Simulation summary

- ZrAg3Y3Se8 (R-3m, #166): r2SCAN+rVV10 shifted to the HSE06 gap calculated absorption edge offset above Eg 0.33 eV, E_onset (direct absorption, α = 10/μm) 2.58 eV, linear absorption coefficient (direct transitions, 589 nm) 0.12 per μm, ideal solar conversion efficiency of a 0.5 micron thick PV cell without phonon-assisted absorption 15.4 %
- Ti2Ca3Si4O14 (C2/c, #15): r2SCAN+U average Bader volume per Ca atom 12.3 Å^3, average Bader volume per Ti atom 8.3 Å^3, average Bader volume per Si atom 2.8 Å^3, average Bader volume per O atom 15.0 Å^3
- GaAcF6 (R-3m, #166): r²SCAN rigidity modulus 45.0 GPa, elastic modulus (E) 119 GPa, Poisson ratio 0.32, mass density 6.67 g/cm^3, K 111 GPa, universal elastic anisotropy index 0.49
- In9Mg2Ca (P4/mmm, #123): r²SCAN DOS at EF 0.42 per eV per atom